Crystal	Symmetry	Functional	Incompressibility [GPa]
Ca2PtO4	Pbam, no. 55	MACE-MPA-0 (machine-learned potential)	110
YSc2Sb3	I4/mmm, no. 139	PBEsol	69
LaZnIn	C2/m, no. 12	MACE-MPA-0 (machine-learned potential)	52
Zr4NiPtGe2Si2	Cm	r²SCAN	162